At the r²SCAN level, an In atom (bonded to 5 O; to 6 O without the defect; 2.56 Å from the defect) at an O vacancy (charge +2; the missing O was bonded to 3 In and 1 Ga; nearest metals Ga at 2.1 Å, In at 2.3 Å, In at 2.6 Å, In at 2.6 Å and Ga at 3.3 Å) in amorphous InGaZnO4 of low density (5.53 g/cm³) (remark: not checked against measurements; a learned potential made the glass; includes a lasting rearrangement of the glass; without the cell's charged background, about 0.2 eV higher per unit of positive charge; with the core hole its sign may differ) shows an initial-state In 1s core-level binding energy shift relative to the In average in the defect-free film of 0.34 eV and an initial-state In 1s core-level binding energy shift relative to the same atom in the defect-free structure of 0.31 eV.
At the r²SCAN level, an In atom (bonded to 5 O; to 4 O without the defect; 2.92 Å from the defect) at interstitial H (charge -1; as a hydroxyl; nearest metals In at 2.6 Å, In at 2.8 Å, In at 2.8 Å, In at 2.9 Å and Ga at 3.0 Å) in non-crystalline In-Ga oxide of metal composition In:Ga = 3:1 (remark: not checked against measurements; a learned potential made the glass; the structure isn't a minimum in HSE06; it may ionize in a larger cell; metals trap two of the electrons, and in HSE06 such forms are almost never as stable as charge +1; includes a lasting rearrangement of the glass; without the cell's charged background, about 0.2 eV higher per unit of positive charge; with the core hole its sign may differ) shows an initial-state In 1s core-level binding energy shift relative to the In average in the defect-free film of 0.24 eV and an initial-state In 1s core-level binding energy shift relative to the same atom in the defect-free structure of 0.17 eV.
According to r²SCAN, an In atom (bonded to 5 O; 3.90 Å from the defect) at an O vacancy (charge +2; the missing O was bonded to 3 In; nearest metals In at 2.4 Å, In at 2.6 Å, In at 2.8 Å, In at 3.8 Å and In at 3.9 Å) in amorphous In2O3 (remark: not checked against measurements; a learned potential made the glass; without the cell's charged background, about 0.2 eV higher per unit of positive charge; with the core hole its sign may differ) has an initial-state In 1s core-level binding energy shift relative to the In average in the defect-free film of 0.78 eV and an initial-state In 1s core-level binding energy shift relative to the same atom in the defect-free structure of 0.25 eV.
At the r²SCAN level, an In atom (bonded to 6 O; to 5 O without the defect; 2.76 Å from the defect) at interstitial H (charge +1; as a hydroxyl; nearest metals Zn at 2.2 Å, Zn at 2.3 Å, In at 2.7 Å, In at 2.7 Å and In at 2.8 Å) in amorphous InGaZnO_x (In/Ga/Zn molar ratio 4/1/1) (remark: not checked against measurements; a learned potential made the glass; includes a lasting rearrangement of the glass; without the cell's charged background, about 0.2 eV higher per unit of positive charge; with the core hole its sign may differ) shows an initial-state In 1s core-level binding energy shift relative to the In average in the defect-free film of 0.29 eV and an initial-state In 1s core-level binding energy shift relative to the same atom in the defect-free structure of 0.09 eV.
According to r²SCAN, an In atom (with a share of the trapped electrons; neighbours O at 2.08, 2.10 and 2.20 Å; nearest metal Zn at 2.64 Å; 3.13 Å from the defect) at interstitial H (charge -1; as a hydroxyl; nearest metals Ga at 2.4 Å, Ga at 2.5 Å, In at 2.6 Å, Zn at 3.0 Å and In at 3.1 Å) in amorphous In-Ga-Zn oxide (In:Ga:Zn = 5:1:3) (remark: not checked against measurements; a learned potential made the glass; it may ionize in a larger cell; metals trap two of the electrons, and in HSE06 such forms are almost never as stable as charge +1; includes a lasting rearrangement of the glass; without the cell's charged background, about 0.2 eV higher per unit of positive charge; with the core hole its sign may differ) has an initial-state In 1s core-level binding energy shift relative to the In average in the defect-free film of 0.01 eV and an initial-state In 1s core-level binding energy shift relative to the same atom in the defect-free structure of 0.09 eV.